At the PBEsol ΔSCF on r²SCAN+rVV10 geometries level, a surface Y atom (bonded to 5 O, and to O of the adsorbate; 1.4 Å below the adsorbate-free surface's top heavy atom) beside reacted acetylacetone (enol) (split into C5H7O2 (on Y) and H (on O)) on bixbyite-phase Y2O3 (111) surface after fluorination (3.1 × 10¹⁴ bridging F atoms/cm²) (θ = 0.52 nm⁻²) (remark: its lab check passed, but had no case like this; its calibration, in a metal, may not carry over; other products may be lower; less sure for a transition metal in a compound) shows a core-level Y 3d5/2 binding energy (from the vacuum level of the adsorbate-free surface, calibrated to one measured line) of 161.26 eV. According to HISS, regular Zr–O bond near the interface between amorphous Al2O3 and amorphous ZrO2 on top of it (1.3 Å into the amorphous ZrO2 from interface 1, total charge 0, reaction: Zr-O + H2 → Zr-H + H-O) (remark: one path at one site in one model; an end point may not be fully relaxed; more than one step, with one saddle converged; the path dips below its end; not checked against measurements) has a reverse barrier of 0.96 eV. According to r²SCAN with a full core hole, an O atom (of a hydroxyl; neighbours Ga at 1.85 Å (which has 4 O), Ga at 1.99 Å (5 O); H at 0.982 Å; 0.98 Å from the defect) at interstitial H (charge +1; as a hydroxyl; nearest metals Ga at 2.3 Å, Zn at 2.5 Å, Zn at 2.6 Å, Ga at 2.6 Å and Zn at 2.8 Å) in amorphous InGaZnO4 cooled from the melt at 270 K/ps (broadened by 1 eV, energy scale aligned to the experimental peak of ZnO) (remark: such values missed their lab check; a learned potential made the glass; includes a lasting rearrangement of the glass) has an onset of the O K-edge absorption (where the cross-section reaches 0.25 Mb) of 533.81 eV, a centroid of the O K-edge absorption (over 528 to 548 eV) of 539.99 eV, a peak energy of the O K-edge absorption (1st of 4 peaks) of 536.3 eV, a peak energy of the O K-edge absorption (2nd of 4 peaks) of 539.8 eV, a peak energy of the O K-edge absorption (3rd of 4 peaks) of 544.6 eV and a peak energy of the O K-edge absorption (4th of 4 peaks) of 546.0 eV. At the optB86b-vdW on r²SCAN geometries level, La migration by the vacancy mechanism in RuAl (Pm-3m) (on Al's site, paired with a vacancy of Al, rich limits set by the pure elements or spontaneous vacancies, ignoring other compounds) (remark: the same calculation in r2SCAN missed its lab check; a structure wasn't relaxed in its final electronic state; an upper bound; the vacancy wasn't relaxed in its final electronic state; diffusion in real samples may be far faster) shows an activation energy of diffusion with equilibrium vacancies (Ru-rich) of 5.04 eV and an activation energy of diffusion with equilibrium vacancies (Al-rich) of 6.30 eV. According to one-shot HSE06 on r²SCAN+rVV10 orbitals and geometries, a Pca2_1 ZrO2 (001) slab in vacuum (6 cation layers) (polarization along the c axis, 1×2 cell, 2 added OH⁻ ions on the positive face and 2 added H⁺ ions on the negative face, 1 Ta_Zr with 1 N_O in the 53 Å² cell, dopants in the middle layers) (remark: not checked against measurements; sensitive to the arrangement of H; the k-mesh can miss a band edge) has an ionisation energy (polarization's positive face) of 6.96 eV, an ionisation energy (polarization's negative face) of 6.13 eV, an electron affinity (polarization's positive face) of 2.21 eV, an electron affinity (polarization's negative face) of 1.38 eV and a theoretical band gap (counting any surface states) of 4.75 eV. At the harmonic transition-state theory on r²SCAN+rVV10//rev-vdW-DF2 level, the reaction CC(O)CC(CF2)O* → CCCC(CF2)O* + O* on Al/Cu-terminated η2-CuAl(001) (axes b < c < a) (remark: the same calculation in rev-vdW-DF2 missed its lab check on barriers; the surface itself rearranges) shows a log10 of the forward rate constant in s⁻¹ (200 °C) of 0.4, a log10 of the forward rate constant in s⁻¹ (300 °C) of 2.7, a log10 of the forward rate constant in s⁻¹ (400 °C) of 4.3 and a log10 of the backward rate constant in s⁻¹ (300 °C, per site at unit coverages) of -5.4. At the r²SCAN-D4//ωB97X-D3(BJ) level, the gas-phase dissociative ionization e⁻ + Ge(dmae)2 → Ge(dmae)⁺ + dmae + 2 e⁻ (dmae: 2-dimethylaminoethoxo) (remark: not checked against measurements) shows a thermochemical threshold energy at 0 K of 9.10 eV. At the r²SCAN+rVV10 level, SiH3(NiPr2) on an isolated h-BN monolayer (no support) (molecular adsorption, coverage 0.74 nm⁻²) shows a net Bader charge on the adsorbate of -0.01 e and a vacuum level shift on adsorption of 0.33 eV.